{"formula": "cyclo[C(C(C)(CH₃))CHCHC(CH₂)CHCH]* → cyclo[C(C(C)(CH₃))CHCHC(CH)CHCH]* + H* on Ru(10-11)", "xc": "harmonic transition-state theory on optB88-vdW//rev-vdW-DF2", "remark": "the same calculation in rev-vdW-DF2 missed its lab check on barriers", "log10 of the forward rate constant in s⁻¹ (200 °C)": 7.7, "log10 of the forward rate constant in s⁻¹ (300 °C)": 8.6, "log10 of the forward rate constant in s⁻¹ (400 °C)": 9.3, "log10 of the backward rate constant in s⁻¹ (300 °C, per site at unit coverages)": 8.2}
{"formula": "reaction CO* → C* + O* on Rh(111) precovered with 4.0 CHC per nm²", "case": "lateral cell area: 1.01 nm²", "xc": "harmonic transition-state theory on r2SCAN+rVV10//rev-vdW-DF2", "remark": "the same calculation in rev-vdW-DF2 missed its lab check on clean surfaces' barriers; the surface itself rearranges; the barrier may be too high, as the path starts above the reactants' lowest state; the layer rearranges into a higher form than its reference, and a lower one may exist; the slab's lower magnetic state isn't used", "log10 of the forward rate constant in s⁻¹ (200 °C)": -26.3, "log10 of the forward rate constant in s⁻¹ (300 °C)": -19.6, "log10 of the forward rate constant in s⁻¹ (400 °C)": -14.8}
{"formula": "SiHCl₂* → SiCl₂* + H* on the Si-terminated tetragonal MoSi₂(112) surface", "xc": "harmonic transition-state theory on rev-vdW-DF2", "remark": "this method missed its lab check on barriers", "log10 of the forward rate constant in s⁻¹ (200 °C)": 6.4, "log10 of the forward rate constant in s⁻¹ (300 °C)": 7.4, "log10 of the forward rate constant in s⁻¹ (400 °C)": 8.1, "log10 of the backward rate constant in s⁻¹ (300 °C, per site at unit coverages)": 5.4}
{"formula": "surface decomposition of Mo(OH)* to Mo* + OH* over Mo(110)", "xc": "harmonic transition-state theory on r2SCAN+rVV10//rev-vdW-DF2", "remark": "the same calculation in rev-vdW-DF2 missed its lab check on barriers", "log10 of the forward rate constant in s⁻¹ (200 °C)": 10.1, "log10 of the forward rate constant in s⁻¹ (300 °C)": 10.5, "log10 of the forward rate constant in s⁻¹ (400 °C)": 10.9, "log10 of the backward rate constant in s⁻¹ (300 °C, per site at unit coverages)": 6.8}
{"formula": "elementary step CH₃NH* + * → CH₃N* + H* on C54-TiSi₂(111) with Si termination", "xc": "harmonic transition-state theory on rev-vdW-DF2", "remark": "this method missed its lab check on barriers", "log10 of the forward rate constant in s⁻¹ (200 °C)": 4.1, "log10 of the forward rate constant in s⁻¹ (300 °C)": 5.7, "log10 of the forward rate constant in s⁻¹ (400 °C)": 6.9, "log10 of the backward rate constant in s⁻¹ (300 °C, per site at unit coverages)": 4.3}
{"formula": "the reaction CHCH2CHC* → CCH2CHC* + H* on Ir(211)", "xc": "harmonic transition-state theory on RPBE//rev-vdW-DF2", "log10 of the forward rate constant in s⁻¹ (200 °C)": 11.2, "log10 of the forward rate constant in s⁻¹ (300 °C)": 11.6, "log10 of the forward rate constant in s⁻¹ (400 °C)": 11.8, "log10 of the backward rate constant in s⁻¹ (300 °C, per site at unit coverages)": 5.4}
{"formula": "*Ti(NH)F₂ + *H → *Ti(NH)F + *HF on the mixed N/Ti-terminated TiN(100) surface", "xc": "harmonic transition-state theory on RPBE//rev-vdW-DF2", "remark": "freeing the products takes more than this barrier; a reactant or product has no intact minimum", "log10 of the forward rate constant in s⁻¹ (200 °C, per site at unit coverages)": -8.8, "log10 of the forward rate constant in s⁻¹ (300 °C, per site at unit coverages)": -5.0, "log10 of the forward rate constant in s⁻¹ (400 °C, per site at unit coverages)": -2.4}
{"formula": "transfer of one bromine atom from adsorbed MoBr₄ to the Mo/N-terminated β-Mo₂N(001) surface to leave adsorbed MoBr₃", "xc": "harmonic transition-state theory on r2SCAN+rVV10//rev-vdW-DF2", "remark": "the same calculation in rev-vdW-DF2 missed its lab check on barriers; may include the slab's own magnetism; it probably has a faster way to split; a reactant or product has no intact minimum", "log10 of the forward rate constant in s⁻¹ (200 °C)": 4.5, "log10 of the forward rate constant in s⁻¹ (300 °C)": 5.9, "log10 of the forward rate constant in s⁻¹ (400 °C)": 7.0}
{"formula": "the reaction Al(CH3CH(CH2)CH3)2Br* → Al(CH3CH(CH2)CH3)2* + Br* on Al-terminated Al3Ta(110)", "xc": "harmonic transition-state theory on r2SCAN+rVV10//rev-vdW-DF2", "remark": "the same calculation in rev-vdW-DF2 missed its lab check on barriers", "log10 of the forward rate constant in s⁻¹ (200 °C)": 9.6, "log10 of the forward rate constant in s⁻¹ (300 °C)": 10.1, "log10 of the forward rate constant in s⁻¹ (400 °C)": 10.6, "log10 of the backward rate constant in s⁻¹ (300 °C, per site at unit coverages)": 11.8, "log10 of the reaction probability per collision from the gas (300 °C)": 0.0}